First-principles data

1. ZrAuCu3Ni in R3m: DFT (r2SCAN) energy relative to the composition-weighted average of ZrAuCu4 and ZrAuNi4 in their F-43m forms -0.387 meV per atom